Calculated properties

* α-cristobalite SiO2(101) with 4.9 single silanols per nm², reaction O-GaEt2* + N2H4 → O-GaEt(NHNH2)* + C2H6 (co-reactant's ligand exchange; following O-H* + GaEt3 → O-GaEt2* + C2H6; the grafted Ga is bonded to one O and one OH of the surface), 1.63 nm² cell: transition-state theory on r2SCAN+rVV10 (remark: this method missed its lab check on barriers) log10 of the rate constant of crossing the barrier in s⁻¹ (from the adsorbed state, 100 °C) -1.1, log10 of the rate constant of crossing the barrier in s⁻¹ (from the adsorbed state, 200 °C) 1.8, log10 of the rate constant of crossing the barrier in s⁻¹ (from the adsorbed state, 300 °C) 3.7, log10 of the rate constant of crossing the barrier in s⁻¹ (from the adsorbed state, 400 °C) 5.1